Calculated properties

At the r2SCAN level, a Ga atom (bonded to 4 O; 3.34 Å from the defect) at an O vacancy holding one H (charge -1; as H on metal; the missing O was bonded to 2 In and 1 Zn; nearest metals In at 1.9 Å, In at 2.0 Å, In at 2.6 Å, Ga at 3.2 Å and Ga at 3.3 Å) in a-InGaZnO4 obtained at a quenching rate of 270 K ps⁻¹ (remark: not checked against measurements; a learned potential made the glass; metals trap two of the electrons, and in HSE06 such forms are almost never as stable as charge +1; includes a lasting rearrangement of the glass; without the cell's charged background, about 0.2 eV higher per unit of positive charge; with the core hole its sign may differ) shows a ΔEB(Ga 1s, initial state) with respect to the pristine-film Ga average of 0.09 eV and a Ga 1s binding energy shift in the initial-state approximation, relative to the same atom without the defect of 0.10 eV.
At the r2SCAN level, a Ga atom (bonded to 5 O; 3.75 Å from the defect) at an O vacancy holding one H (charge -1; as H on metal; the missing O was bonded to 1 In, 1 Ga and 1 Zn; nearest metals Ga at 1.7 Å, In at 2.1 Å, Zn at 2.5 Å, Ga at 2.9 Å and Ga at 3.1 Å) in amorphous In-Ga-Zn oxide (In:Ga:Zn = 1:2:1) (remark: not checked against measurements; a learned potential made the glass; it may ionize in a larger cell; metals trap two of the electrons, and in HSE06 such forms are almost never as stable as charge +1; without the cell's charged background, about 0.2 eV higher per unit of positive charge; with the core hole its sign may differ) shows a ΔEB(Ga 1s, initial state) with respect to the pristine-film Ga average of -0.20 eV and a Ga 1s binding energy shift in the initial-state approximation, relative to the same atom without the defect of 0.09 eV.
At the r2SCAN level, a Ga atom (bonded to 4 O; 3.76 Å from the defect) at interstitial H (charge -1; as a hydroxyl; nearest metals Ga at 2.4 Å, Zn at 2.7 Å, Ga at 2.9 Å, In at 3.1 Å and In at 3.2 Å) in a-InGaZnO (In:Ga:Zn = 1:3:2) (remark: not checked against measurements; a learned potential made the glass; metals trap two of the electrons, and in HSE06 such forms are almost never as stable as charge +1; includes a lasting rearrangement of the glass; without the cell's charged background, about 0.2 eV higher per unit of positive charge; with the core hole its sign may differ) shows a ΔEB(Ga 1s, initial state) with respect to the pristine-film Ga average of 0.22 eV and a Ga 1s binding energy shift in the initial-state approximation, relative to the same atom without the defect of -0.05 eV.
At the r2SCAN level, a Ga atom (bonded to 4 O; 3.92 Å from the defect) at an O vacancy (charge +2; the missing O was bonded to 1 Ga and 2 Zn; nearest metals Ga at 1.8 Å, Zn at 2.1 Å, Zn at 2.2 Å, Ga at 3.2 Å and Zn at 3.5 Å) in amorphous gallium-zinc oxide (1:1 Ga:Zn) (remark: not checked against measurements; a learned potential made the glass; without the cell's charged background, about 0.2 eV higher per unit of positive charge; with the core hole its sign may differ) shows a ΔEB(Ga 1s, initial state) with respect to the pristine-film Ga average of 0.12 eV and a Ga 1s binding energy shift in the initial-state approximation, relative to the same atom without the defect of -0.01 eV.
According to r2SCAN, a Ga atom (bonded to 4 O; 2.88 Å from the defect) at an O vacancy holding two H (charge +2; as one H on metal and a hydroxyl; the missing O was bonded to 2 In and 1 Zn; nearest metals In at 1.9 Å, Zn at 2.3 Å, In at 2.6 Å, Ga at 2.9 Å and Ga at 3.3 Å) in a-InGaZnO (In:Ga:Zn = 3:2:1) (remark: not checked against measurements; a learned potential made the glass; without the cell's charged background, about 0.2 eV higher per unit of positive charge; with the core hole its sign may differ) has a ΔEB(Ga 1s, initial state) with respect to the pristine-film Ga average of 0.27 eV and a Ga 1s binding energy shift in the initial-state approximation, relative to the same atom without the defect of 0.11 eV.
According to r2SCAN, a Ga atom (bonded to 4 O; 3.80 Å from the defect) at interstitial H (charge +1; as a hydroxyl; nearest metals Ga at 2.3 Å, Ga at 2.3 Å, Ga at 2.8 Å, Ga at 2.8 Å and Ga at 3.2 Å) in amorphous Ga2O3 (a-Ga2O3) (remark: not checked against measurements; a learned potential made the glass; without the cell's charged background, about 0.2 eV higher per unit of positive charge; with the core hole its sign may differ) has a ΔEB(Ga 1s, initial state) with respect to the pristine-film Ga average of 0.38 eV and a Ga 1s binding energy shift in the initial-state approximation, relative to the same atom without the defect of 0.19 eV.
At the r2SCAN level, a Ga atom (neighbours O at 1.83, 1.89, 1.95 and 2.01 Å; H at 1.82 Å; nearest metal In at 3.03 Å; 1.82 Å from the defect) at interstitial H (charge -1; as H on metal; nearest metals Ga at 1.8 Å, In at 1.9 Å, Ga at 2.8 Å, In at 3.1 Å and In at 3.3 Å) in a-InGaZnO (In:Ga:Zn = 2:2:1) (remark: not checked against measurements; a learned potential made the glass; usually not the lowest form at this charge; without the cell's charged background, about 0.2 eV higher per unit of positive charge; with the core hole its sign may differ) shows a ΔEB(Ga 1s, initial state) with respect to the pristine-film Ga average of -0.08 eV and a Ga 1s binding energy shift in the initial-state approximation, relative to the same atom without the defect of -0.37 eV.
At the r2SCAN level, a Ga atom (bonded to 4 O; 2.48 Å from the defect) at interstitial H (charge +1; as a hydroxyl; nearest metals Ga at 2.5 Å, Zn at 2.6 Å, In at 2.7 Å, Zn at 2.8 Å and In at 3.0 Å) in amorphous In-Ga-Zn oxide (In:Ga:Zn = 2:1:1) (remark: not checked against measurements; a learned potential made the glass; includes a lasting rearrangement of the glass; without the cell's charged background, about 0.2 eV higher per unit of positive charge; with the core hole its sign may differ) shows a ΔEB(Ga 1s, initial state) with respect to the pristine-film Ga average of 0.16 eV and a Ga 1s binding energy shift in the initial-state approximation, relative to the same atom without the defect of 0.39 eV.
At the r2SCAN level, a Ga atom (bonded to 4 O; to 5 O without the defect; 3.27 Å from the defect) at an O vacancy (charge +2; the missing O was bonded to 1 In and 3 Ga; nearest metals In at 2.0 Å, Ga at 2.2 Å, Ga at 2.4 Å, Ga at 2.8 Å and Ga at 3.3 Å) in amorphous indium-gallium oxide (1:5 In:Ga) (remark: not checked against measurements; a learned potential made the glass; includes a lasting rearrangement of the glass; without the cell's charged background, about 0.2 eV higher per unit of positive charge; with the core hole its sign may differ) shows a ΔEB(Ga 1s, initial state) with respect to the pristine-film Ga average of 0.16 eV and a Ga 1s binding energy shift in the initial-state approximation, relative to the same atom without the defect of 0.03 eV.
According to r2SCAN, a Ga atom (bonded to 4 O; 3.09 Å from the defect) at an O vacancy (charge 0; the missing O was bonded to 3 In and 1 Zn; nearest metals Zn at 1.8 Å, In at 2.1 Å, In at 2.6 Å, In at 2.7 Å and Ga at 3.1 Å) in amorphous In-Ga-Zn oxide (In:Ga:Zn = 4:2:3) (remark: not checked against measurements; a learned potential made the glass; with the core hole its sign may differ) has a ΔEB(Ga 1s, initial state) with respect to the pristine-film Ga average of -0.21 eV and a Ga 1s binding energy shift in the initial-state approximation, relative to the same atom without the defect of 0.02 eV.
At the r2SCAN level, a Ga atom (bonded to 4 O; 3.43 Å from the defect) at an O vacancy holding one H (charge +1; as H on metal; the missing O was bonded to 3 Ga; nearest metals Ga at 1.8 Å, Ga at 2.2 Å, Ga at 2.4 Å, Ga at 3.3 Å and Ga at 3.5 Å) in amorphous Ga-Zn oxide (Ga:Zn = 5:1) (remark: not checked against measurements; a learned potential made the glass; without the cell's charged background, about 0.2 eV higher per unit of positive charge; with the core hole its sign may differ) shows a ΔEB(Ga 1s, initial state) with respect to the pristine-film Ga average of 0.17 eV and a Ga 1s binding energy shift in the initial-state approximation, relative to the same atom without the defect of 0.04 eV.
According to r2SCAN, a Ga atom (bonded to 4 O and 1 H; to 4 O without the defect; 1.55 Å from the defect) at an O vacancy holding two H (charge +2; as one H on metal and a hydroxyl; the missing O was bonded to 1 In and 2 Ga; nearest metals Ga at 1.6 Å, Ga at 2.0 Å, In at 2.6 Å, Ga at 3.2 Å and Ga at 3.3 Å) in a-InGaZnO (In:Ga:Zn = 1:4:1) (remark: not checked against measurements; a learned potential made the glass; without the cell's charged background, about 0.2 eV higher per unit of positive charge; with the core hole its sign may differ) has a ΔEB(Ga 1s, initial state) with respect to the pristine-film Ga average of 0.55 eV and a Ga 1s binding energy shift in the initial-state approximation, relative to the same atom without the defect of 0.35 eV.